α-quartz SiO<sub>2</sub>, pair made of N at the O position and the Li interstitial, C1 geometry, q = +1
functional: PBEsol at r²SCAN's lattice
average N–Si bond length over 2 bonds to the defect N: 1.721 Å